{"compound": "LiPbClF2", "space_group": "No. 63", "method": "DFT (r2SCAN)", "electrons per atom (filled shells, Pb 6s)": 1.9, "band centre from the valence band top (filled shells, Pb 6s) [eV]": -4.98, "electrons per atom (filled shells, Pb 6p)": 0.8, "band centre from the valence band top (filled shells, Pb 6p) [eV]": -2.89, "electrons per atom (filled shells, Cl 3p)": 5.5, "band centre from the valence band top (filled shells, Cl 3p) [eV]": -1.10}
{"compound": "KLiGa2H8", "space_group": "No. 148", "method": "DFT (r2SCAN)", "electrons per atom (filled shells, K 3p)": 6.0, "band centre from the valence band top (filled shells, K 3p) [eV]": -12.09, "electrons per atom (filled shells, Ga 4s)": 0.9, "band centre from the valence band top (filled shells, Ga 4s) [eV]": -5.58, "electrons per atom (filled shells, Ga 4p)": 2.1, "band centre from the valence band top (filled shells, Ga 4p) [eV]": -1.11}
{"compound": "Mg2Te3O8", "space_group": "No. 15", "method": "DFT (r2SCAN)", "electrons per atom (filled shells, Te 5s)": 1.4, "band centre from the valence band top (filled shells, Te 5s) [eV]": -8.11, "electrons per atom (filled shells, Te 5p)": 1.9, "band centre from the valence band top (filled shells, Te 5p) [eV]": -4.11, "electrons per atom (filled shells, O 2p)": 5.1, "band centre from the valence band top (filled shells, O 2p) [eV]": -2.62}
{"compound": "W4B3", "space_group": "C2/m", "method": "DFT (r2SCAN)", "electrons per atom (filled shells, W 5d)": 4.9, "band centre from the Fermi level (filled shells, W 5d) [eV]": -3.89, "electrons per atom (filled shells, B 2p)": 2.6, "band centre from the Fermi level (filled shells, B 2p) [eV]": -5.55}
{"compound": "TmFe6Ga6", "space_group": "Immm", "method": "DFT (r2SCAN)", "electrons per atom (filled shells, Tm 5d)": 2.4, "band centre from the Fermi level (filled shells, Tm 5d) [eV]": -2.87, "electrons per atom (filled shells, Fe 3d)": 6.8, "band centre from the Fermi level (filled shells, Fe 3d) [eV]": -2.48, "electrons per atom (filled shells, Ga 4s)": 1.2, "band centre from the Fermi level (filled shells, Ga 4s) [eV]": -6.68}
{"compound": "Ba3SrCa2", "space_group": "No. 123", "method": "DFT (r2SCAN)", "electrons per atom (filled shells, Ba 5p)": 6.0, "band centre from the Fermi level (filled shells, Ba 5p) [eV]": -14.50}
{"compound": "HfNbSn", "space_group": "P4/nmm", "method": "DFT (r2SCAN)", "electrons per atom (filled shells, Sn 5p)": 3.0, "band centre from the Fermi level (filled shells, Sn 5p) [eV]": -3.12}
{"compound": "TiFeNiZn", "space_group": "No. 216", "method": "DFT (r2SCAN)", "electrons per atom (filled shells, Zn 3d)": 9.9, "band centre from the Fermi level (filled shells, Zn 3d) [eV]": -7.11}
{"compound": "Mg2ScNbO6", "space_group": "No. 146", "method": "DFT (r2SCAN)", "electrons per atom (filled shells, Sc 3d)": 1.2, "band centre from the valence band top (filled shells, Sc 3d) [eV]": -2.28, "electrons per atom (filled shells, Nb 4d)": 2.5, "band centre from the valence band top (filled shells, Nb 4d) [eV]": -3.48, "electrons per atom (filled shells, O 2p)": 5.1, "band centre from the valence band top (filled shells, O 2p) [eV]": -1.81}
{"compound": "CaLaZnSn", "space_group": "F-43m", "method": "DFT (r2SCAN)", "electrons per atom (filled shells, La 5d)": 2.6, "band centre from the Fermi level (filled shells, La 5d) [eV]": -2.18, "electrons per atom (filled shells, La 4f)": 0.2, "band centre from the Fermi level (filled shells, La 4f) [eV]": -1.08, "electrons per atom (filled shells, Zn 3d)": 10, "band centre from the Fermi level (filled shells, Zn 3d) [eV]": -7.46}
{"compound": "Cs2CuZnCl6", "space_group": "No. 139", "method": "r2SCAN+U+rVV10", "electrons per atom (filled shells, Cs 5p)": 6.0, "band centre from the valence band top (filled shells, Cs 5p) [eV]": -5.93, "electrons per atom (filled shells, Cu 3d)": 9.4, "band centre from the valence band top (filled shells, Cu 3d) [eV]": -3.27, "electrons per atom (filled shells, Zn 3d)": 10, "band centre from the valence band top (filled shells, Zn 3d) [eV]": -5.60}
{"compound": "Nb2NiSe4S2", "space_group": "No. 12", "method": "r2SCAN+rVV10", "electrons per atom (filled shells, Ni 3d)": 8.7, "band centre from the Fermi level (filled shells, Ni 3d) [eV]": -1.95, "electrons per atom (filled shells, Nb 4d)": 3.9, "electrons per atom (filled shells, Se 4p)": 4.3, "band centre from the Fermi level (filled shells, Se 4p) [eV]": -3.32, "electrons per atom (filled shells, S 3p)": 4.4}
{"compound": "YAg(SO4)2", "space_group": "No. 148", "method": "DFT (r2SCAN)", "electrons per atom (filled shells, Ag 4d)": 10, "band centre from the valence band top (filled shells, Ag 4d) [eV]": -0.54, "electrons per atom (filled shells, Y 4d)": 1.1, "band centre from the valence band top (filled shells, Y 4d) [eV]": -4.44, "electrons per atom (filled shells, S 3p)": 1.2, "band centre from the valence band top (filled shells, S 3p) [eV]": -6.41}
{"compound": "Ba12Ag6Al", "space_group": "No. 204", "method": "DFT (r2SCAN)", "electrons per atom (filled shells, Ba 5p)": 6.0, "band centre from the Fermi level (filled shells, Ba 5p) [eV]": -14.50, "electrons per atom (filled shells, Ag 4d)": 9.9, "band centre from the Fermi level (filled shells, Ag 4d) [eV]": -5.00, "electrons per atom (filled shells, Al 3p)": 3.6, "band centre from the Fermi level (filled shells, Al 3p) [eV]": -0.54}
{"compound": "CsCl-type YPd", "method": "DFT (r2SCAN)", "electrons per atom (filled shells, Y 4d)": 2.0, "band centre from the Fermi level (filled shells, Y 4d) [eV]": -2.46, "electrons per atom (filled shells, Pd 4d)": 9.3, "band centre from the Fermi level (filled shells, Pd 4d) [eV]": -3.44}
{"compound": "Sr6CdHf(BO3)6", "space_group": "No. 148", "method": "DFT (r2SCAN)", "electrons per atom (filled shells, Cd 4d)": 9.9, "band centre from the valence band top (filled shells, Cd 4d) [eV]": -5.99, "electrons per atom (filled shells, Hf 5d)": 1.8, "band centre from the valence band top (filled shells, Hf 5d) [eV]": -4.07, "electrons per atom (filled shells, B 2p)": 1.0, "band centre from the valence band top (filled shells, B 2p) [eV]": -4.06}
{"compound": "Mn9TiO20", "space_group": "No. 12", "method": "r2SCAN+U", "electrons per atom (filled shells, Mn 3d)": 4.8, "band centre from the valence band top (filled shells, Mn 3d) [eV]": -3.71, "electrons per atom (filled shells, Ti 3d)": 1.8, "band centre from the valence band top (filled shells, Ti 3d) [eV]": -3.30, "electrons per atom (filled shells, O 2p)": 4.8, "band centre from the valence band top (filled shells, O 2p) [eV]": -2.65}
{"compound": "LaZrTiIr2", "space_group": "I-4m2", "method": "DFT (r2SCAN)", "electrons per atom (filled shells, Ti 3d)": 2.8, "band centre from the Fermi level (filled shells, Ti 3d) [eV]": -1.95, "electrons per atom (filled shells, Ir 5d)": 8.0, "band centre from the Fermi level (filled shells, Ir 5d) [eV]": -3.11}
{"compound": "Sr2Au5Ga2", "space_group": "No. 123", "method": "DFT (r2SCAN)", "electrons per atom (filled shells, Au 5d)": 9.7, "band centre from the Fermi level (filled shells, Au 5d) [eV]": -4.75, "electrons per atom (filled shells, Ga 4s)": 1.3, "band centre from the Fermi level (filled shells, Ga 4s) [eV]": -7.00, "electrons per atom (filled shells, Ga 4p)": 2.7, "band centre from the Fermi level (filled shells, Ga 4p) [eV]": -3.40}
{"compound": "KTl3Zn2F8", "space_group": "No. 164", "method": "DFT (r2SCAN)", "electrons per atom (filled shells, Zn 3d)": 9.9, "band centre from the valence band top (filled shells, Zn 3d) [eV]": -3.10, "electrons per atom (filled shells, F 2p)": 5.7, "band centre from the valence band top (filled shells, F 2p) [eV]": -2.18}
{"compound": "BiCuSnTe3", "space_group": "No. 11", "method": "r2SCAN+rVV10", "electrons per atom (filled shells, Bi 6s)": 2.0, "band centre from the Fermi level (filled shells, Bi 6s) [eV]": -11.45, "electrons per atom (filled shells, Bi 6p)": 2.6, "electrons per atom (filled shells, Cu 3d)": 9.8, "band centre from the Fermi level (filled shells, Cu 3d) [eV]": -2.60, "electrons per atom (filled shells, Sn 5s)": 1.9}
{"compound": "W9CoAl3C3", "space_group": "P63/mmc", "method": "DFT (r2SCAN)", "electrons per atom (filled shells, W 5d)": 4.9, "band centre from the Fermi level (filled shells, W 5d) [eV]": -3.47, "electrons per atom (filled shells, Co 3d)": 7.9, "band centre from the Fermi level (filled shells, Co 3d) [eV]": -2.31, "electrons per atom (filled shells, Al 3p)": 2.4, "band centre from the Fermi level (filled shells, Al 3p) [eV]": -4.30}
{"compound": "CaLa2SnO", "space_group": "No. 123", "method": "r2SCAN+rVV10", "electrons per atom (filled shells, La 5d)": 2.2, "band centre from the Fermi level (filled shells, La 5d) [eV]": -2.23, "electrons per atom (filled shells, La 4f)": 0.2, "band centre from the Fermi level (filled shells, La 4f) [eV]": -2.35, "electrons per atom (filled shells, Sn 5s)": 1.4, "band centre from the Fermi level (filled shells, Sn 5s) [eV]": -7.44}
{"compound": "Hf2N", "space_group": "P-3m1", "method": "DFT (r2SCAN)", "electrons per atom (filled shells, Hf 5d)": 2.7, "band centre from the Fermi level (filled shells, Hf 5d) [eV]": -2.22, "electrons per atom (filled shells, N 2p)": 4.1, "band centre from the Fermi level (filled shells, N 2p) [eV]": -5.26}
{"compound": "EuNi2V2O8", "space_group": "R-3", "method": "r2SCAN+U", "electrons per atom (filled shells, V 3d)": 2.9, "band centre from the valence band top (filled shells, V 3d) [eV]": -6.29, "electrons per atom (filled shells, O 2p)": 4.9, "band centre from the valence band top (filled shells, O 2p) [eV]": -5.57}
{"compound": "CsRbAuCl", "space_group": "No. 160", "method": "r2SCAN+rVV10", "electrons per atom (filled shells, Cs 5p)": 6.0, "band centre from the valence band top (filled shells, Cs 5p) [eV]": -7.46, "electrons per atom (filled shells, Rb 4p)": 6.0, "band centre from the valence band top (filled shells, Rb 4p) [eV]": -9.84, "electrons per atom (filled shells, Au 5d)": 10, "band centre from the valence band top (filled shells, Au 5d) [eV]": -1.17}
{"compound": "NiPd2Te4", "space_group": "No. 12", "method": "DFT (r2SCAN)", "electrons per atom (filled shells, Te 5p)": 4.2, "band centre from the Fermi level (filled shells, Te 5p) [eV]": -3.81}
{"compound": "YCu8Zn4", "space_group": "No. 139", "method": "DFT (r2SCAN)", "electrons per atom (filled shells, Y 4d)": 2.4, "band centre from the Fermi level (filled shells, Y 4d) [eV]": -2.61, "electrons per atom (filled shells, Cu 3d)": 9.8, "band centre from the Fermi level (filled shells, Cu 3d) [eV]": -3.13, "electrons per atom (filled shells, Zn 3d)": 10, "band centre from the Fermi level (filled shells, Zn 3d) [eV]": -7.72}
{"compound": "V5Rh4Pt", "space_group": "No. 123", "method": "DFT (r2SCAN)", "electrons per atom (filled shells, V 3d)": 3.8, "band centre from the Fermi level (filled shells, V 3d) [eV]": -1.90, "electrons per atom (filled shells, Rh 4d)": 8.2, "band centre from the Fermi level (filled shells, Rh 4d) [eV]": -3.25, "electrons per atom (filled shells, Pt 5d)": 8.9, "band centre from the Fermi level (filled shells, Pt 5d) [eV]": -4.33}
{"compound": "TiRhPd2", "space_group": "No. 123", "method": "DFT (r2SCAN)", "electrons per atom (filled shells, Ti 3d)": 2.7, "band centre from the Fermi level (filled shells, Ti 3d) [eV]": -2.43, "electrons per atom (filled shells, Rh 4d)": 8.3, "band centre from the Fermi level (filled shells, Rh 4d) [eV]": -2.43, "electrons per atom (filled shells, Pd 4d)": 9.2, "band centre from the Fermi level (filled shells, Pd 4d) [eV]": -3.36}
{"compound": "LaGeSbO6", "space_group": "No. 149", "method": "DFT (r2SCAN)", "electrons per atom (filled shells, La 5d)": 1.0, "band centre from the valence band top (filled shells, La 5d) [eV]": -2.34, "electrons per atom (filled shells, La 4f)": 0.2, "band centre from the valence band top (filled shells, La 4f) [eV]": -1.24, "electrons per atom (filled shells, Ge 4s)": 0.6, "band centre from the valence band top (filled shells, Ge 4s) [eV]": -6.84}
{"compound": "NaCd(BF4)F2", "space_group": "No. 5", "method": "DFT (r2SCAN)", "electrons per atom (filled shells, Cd 4d)": 10, "band centre from the valence band top (filled shells, Cd 4d) [eV]": -4.98, "electrons per atom (filled shells, B 2p)": 0.8, "band centre from the valence band top (filled shells, B 2p) [eV]": -5.35, "electrons per atom (filled shells, F 2p)": 5.6, "band centre from the valence band top (filled shells, F 2p) [eV]": -2.53}